DFT (r2SCAN) predicts that the neutral In vacancy (site 1 of 6) in trigonal In<sub>6</sub>AsSb<sub>5</sub> (#156) (36-atom cell) has a mean outward relaxation of the nearest neighbours around the defect of -0.369 angstrom and a largest displacement of a host atom of 0.431 angstrom.